Calculated properties

When a (010) slab of Hg2CdTe3 (space group No. 9) (6.9 Å thick) is calculated with N12, the ionisation energy is 4.71 eV.

We ran DFT-HSE06 on a (010) slab of MnNaRb2O4 (space group No. 11) (14.9 Å thick) and found that its ionisation energy is 5.23 eV.

We ran mTASK on a (010) slab of TlCsF2 (space group No. 12) (8.3 Å thick) and found that its ionisation energy is 5.29 eV.

When a 2D form of BiSb3Te6 (space group No. 6) (1 ML) is calculated with r2SCAN+D3(BJ), the ionisation energy is 5.19 eV.

When the (001) surface of CaMgS2 (space group Cmcm) (8.2 Å film) is calculated with DFT-HSE06, the ionisation energy is 5.78 eV.

When the (100) surface of Ga5As4Sb (space group I-4) (9.1 Å film) is calculated with r2SCAN+D3(BJ)-ATM, the ionisation energy is 4.80 eV.

When a (101) slab of SnNa4Se4 (space group No. 114) (10.8 Å thick) is calculated with DFT-PBEsol, the ionisation energy is 4.70 eV.

When a (100) slab of FeCaO2Cl (space group No. 12) (18.7 Å thick) is calculated with DFT-HSE06 (remark: not the ground state), the ionisation energy is 6.89 eV.

We ran DFT-PBEsol on a (100) slab of perovskite InBiO3 (space group No. 33) (6.0 Å thick) and found that its ionisation energy is 6.01 eV.

When a (100) slab of ZnSrOTe (space group No. 36) (4.2 Å thick) is calculated with HISS, the ionisation energy is 5.77 eV.

We ran DFT-r2SCAN on a (010) slab of VTiO4 (space group No. 11) (3.7 Å thick) and found that its ionisation energy is 5.18 eV.

When a (001) slab of HgK2Te2 (space group No. 12) (8.4 Å thick) is calculated with HISS, the ionisation energy is 4.76 eV.

We ran r2SCAN-L on a 2D form of Bi2ScSbSe6 (space group No. 8) (2 ML) (remark: doubtful) and found that its ionisation energy is 5.75 eV.

We ran HISS+SOC on a (110) slab of Ba4GeBr4 (space group No. 12) (13.5 Å thick) and found that its ionisation energy is 2.96 eV.

We ran DFT-r2SCAN on the (110) surface of In2AlP3 (space group Cmc21) (4.0 Å film) and found that its ionisation energy is 5.87 eV.

When a 2D form of Mn2GeI6 (space group No. 162) (1 ML) is calculated with SCAN+rVV10 (remark: not the ground state), the ionisation energy is 6.08 eV.

We ran HSE03 on a film with its surfaces parallel to the (110) planes of CdO (approx. thickness 11 Å, Zn instead of the outermost Cd) and found that its ionisation energy is 6.39 eV.

We ran HSEsol on a (11-20) slab of KHBr2 (space group No. 194) (10.2 Å thick) and found that its ionisation energy is 7.33 eV.

We ran HSE03 on the (100) surface of Rb2PbO3 (space group Pnma) (9.1 Å film) and found that its ionisation energy is 4.81 eV.

When a 2D form of Ga6In2Se7S (space group No. 8) (2 ML) is calculated with r2SCAN+D4 (remark: doubtful), the ionisation energy is 5.77 eV.

When a 2D form of LiH2N (space group No. 15) (2 ML) is calculated with DFT (LDA), the ionisation energy is 4.50 eV.

When a (001) slab of Sr2SiO4 (space group No. 70) (16.1 Å thick) is calculated with DFT-r2SCAN, the ionisation energy is 6.02 eV.

We ran DFT-PBEsol on the (100) surface of Ga5P2As2Sb (space group C2) (8.9 Å film) and found that its ionisation energy is 4.69 eV.

We ran DFT-HSE06 on the (010) surface of InAlSe2 (space group Cc) (8.7 Å film) and found that its ionisation energy is 5.68 eV.